Calculated properties

compound; symmetry; case; theory; remark; workfunction [eV]
orthorhombic ScZr₂P; Cmcm; (001) facet, 12.5 Å thick film; r²SCAN; -; 3.28
Zr4RhGa; I422; (100) surface, 6.6 Å film; HSE12; -; 3.31
Nb2CSe2; -; sheet; GGA-PBEsol; doubtful; 5.07
RhZnSb; F-43m; (110) surface, 12.8 Å film; GGA-PBEsol; -; 4.61
orthorhombic PtPd₂Cu; Cmcm; (001) facet, 5.7 Å thick film; r²SCAN; -; 5.23
cubic Ca₂Rh; Fm3̄m; (111) facet, 7.9 Å thick film; HSE; -; 2.58
Nb4Mo; -; (110) film, about 10 Å thick ({310} on the underlying cubic axes), with W for the outermost Nb; GGA-PBEsol; -; 4.17
AgCoCl3; -; neutral Ag vacancy in a sheet, 20-atom cell; GGA-PBEsol; "not the ground state; doubtful"; 6.13
trigonal NbW₂; P3̄m1; (0001) facet, 11.0 Å thick film; HSE; -; 3.46
hexagonal Be₂Hf; P6/mmm; (112̄0) facet, 7.5 Å thick film; r²SCAN; -; 4.38
hexagonal CaYPd₄Al₂; P6̄m2; (112̄0) facet, 8.6 Å thick film; r2SCAN+D3(BJ); -; 3.75
cubic WCr; Pm3̄m; (110) facet, 6.4 Å thick film; HSE12; -; 4.84
FePdAl2; P4/mmm; (110) surface, 6.2 Å film; GGA-PBEsol; -; 4.86
tetragonal Ti₄NbGa₃; I4/mmm; (100) facet, 6.5 Å thick film; GGA-PBEsol; -; 4.50
Zr4FeGa; P4/mcc; (110) surface, 4.6 Å film; HSE; -; 3.39
hexagonal IrRh₃Cu₃; P6₃/m; (0001) facet, 8.6 Å thick film; optB88-vdW; -; 5.32
CrRu3; P-6m2; (11-20) surface, 4.0 Å film; HSE; -; 4.28
monoclinic ScAg₈Zn₂; C2/m; (110) facet, 4.0 Å thick film; LDA; -; 4.47
monoclinic Hf₂NiSi₂; C2/m; (010) facet, 7.7 Å thick film; HSE; -; 4.27
Ta2Mo2C3; C2/m; (010) surface, 4.6 Å film; r²SCAN; -; 4.12
orthorhombic RuCo₄Ni; Amm2; (010) facet, 3.8 Å thick film; HSE; doubtful; 4.33
rhombohedral GaSnTe; R3̄m; free-standing 2D crystal, 2-layer; LDA; doubtful; 4.43
Ti8Ta; I4/mmm; (110) surface, 6.1 Å film; vdW-DF-C09; -; 3.36
tetragonal Y₅CuGa₄; P4/mmm; (101) facet, 13.7 Å thick film; GGA-PBEsol; -; 3.62